Simulation summary

- the reaction Mo(NH)Br3* → MoNBr3* + H* on Mo/N-terminated β-Mo2N(001): r²SCAN+rVV10//rev-vdW-DF2 (remark: this method puts whole depositions too far uphill; the program warned about an electronic state) reaction energy (each species adsorbed separately) -0.17 eV
- fluorosilicate glass (SiOF) with 7% F (modelled as Si36F8O68), reaction Si-O + HF → Si-F + H-O of one molecule with one Si-O bond, at one 1.62 Å bond picked as typical, with the attacked Si bonded to 4 O, and the leaving O to 2 Si at an angle of 150° to the bond: rev-vdW-DF2 on r²SCAN+rVV10 geometries (remark: the same calculation in r2SCAN+rVV10 missed its lab check on reaction energies; the glass is a bond-switching model) reaction energy (from the free gas and the empty glass, negative if favourable) -0.04 eV
- pristine Ru(0001), reaction CH3O3S* + H2 → MeSO3H + H* at a full inhibitor layer of methanesulfonic acid (bound by MeSO3H → CH3SO3* + ½ H2; 5.7 per nm²), supercell area of 1.57 nm²: rev-vdW-DF2//r²SCAN+rVV10 (remark: r2SCAN+rVV10 missed its lab check on layers' densities and losses; the reference surface relaxed to a lower form) reaction energy (from the separated reactants to the adsorbed products) 0.72 eV, reaction energy (from the separated reactants to the separated products) 1.68 eV, desorption energy of the gaseous product 0.96 eV
- reaction Ti(C6H6)2* → Ti(cyclo[CCHCHCHCHCH])(C6H6)* + H* on Si-terminated C54-TiSi2(111) precovered with 15.4 Si per nm², A = 1.82 nm²: optB88-vdW//rev-vdW-DF2 (remark: this method puts whole depositions too far uphill; the surface itself rearranges; the layer rearranges into a lower form than its reference; the layer is metastable) reaction energy (each species adsorbed separately) -1.56 eV
- the reaction Al(CH2CHCH2)Cl* → AlCl* + CH2CHCH2* on Al/Ir-terminated IrAl(110): RPBE//rev-vdW-DF2 (remark: this method puts whole depositions too far uphill) reaction energy (each species adsorbed separately) -0.51 eV
- CH3CH2CHCH2* → CH3CHCHCH2* + H* on Ir(111): rev-vdW-DF2 (remark: not checked against measurements) reaction energy (each species adsorbed separately) -0.49 eV
- the reaction MoBr3* → MoBr2* + Br* on Mo(111): rev-vdW-DF2 (remark: this method puts whole depositions too far uphill) reaction energy (each species adsorbed separately) -0.17 eV
- reaction Pt(CH3)3(Cp)* → Pt(cyclo[CCHCHCHCH])(CH3)3* + H* on Si-terminated PtSi(011) (axes b < a < c): RPBE//rev-vdW-DF2 (remark: this method puts whole depositions too far uphill) reaction energy (each species adsorbed separately) -0.95 eV
- the reaction SiCl2F* → SiCl2* + F* on Ni/Si-terminated NiSi(010) (axes b < a < c): optB88-vdW//rev-vdW-DF2 (remark: not checked against measurements) reaction energy (each species adsorbed separately) -0.55 eV
- scission of CH3N* into CH2N* and H* on γ-TiAl(110) terminated by Al: rev-vdW-DF2 (remark: not checked against measurements) reaction energy (each species adsorbed separately) -0.18 eV
- surface reaction MoO(OH)Cl2_ads → MoOCl2_ads + OH_ads on Mo3Si(110), Si termination: optB88-vdW//rev-vdW-DF2 (remark: this method puts whole depositions too far uphill) reaction energy (each species adsorbed separately) -0.01 eV
- Ti(0001) with 0.8 Cl/nm² on the terrace, etch step *TiCl + *Cl → TiCl2(g) (the Ti is an adatom, and takes Cl from the terrace), cell area 1.19 nm²: RPBE//r²SCAN+rVV10 (remark: not checked against measurements; its electronic state is in doubt; r2SCAN+rVV10's magnetism here may be an artefact) reaction energy (to the adsorbed products, before desorption) 0.20 eV, reaction energy (to the adsorbed product in its lowest form found) -0.08 eV
- amorphous TiO2 with 4.1 OH per nm², reaction O-[C3H9Si]* + Ru(EtCp)2 → O-Ru(EtCp)* + [C3H9Si]EtCp (Ru(EtCp)2 = bis(ethylcyclopentadienyl)ruthenium) at a full inhibitor layer of (dimethylamino)trimethylsilane (bound by SiMe3(NMe2) + H* → SiC3H9* + C2H7N; 3.4 per nm²), 1.46 nm² cell: r²SCAN+rVV10 (remark: not checked against measurements; one patch of a glass that a learned potential made) reaction energy (from the separated reactants to the adsorbed products) 2.52 eV, reaction energy (from the separated reactants to the separated products) 3.53 eV
- the reaction AlH(CH3)2Cl* → AlH(CH3)2* + Cl* on Al-terminated Al3Ta(110): rev-vdW-DF2 (remark: this method puts whole depositions too far uphill) reaction energy (each species adsorbed separately) -0.17 eV
- AlH2(N(CH3)3)* → AlH(N(CH3)3)* + H* on Al/Ni-terminated NiAl(110): optB88-vdW//rev-vdW-DF2 (remark: this method puts whole depositions too far uphill) reaction energy (each species adsorbed separately) 0.01 eV
- reaction between surface-bound ZnCl and H that leaves Zn and HCl adsorbed on the (0001) plane of cobalt: RPBE//rev-vdW-DF2 (remark: this method puts whole depositions too far uphill) reaction energy (each species adsorbed separately) 1.74 eV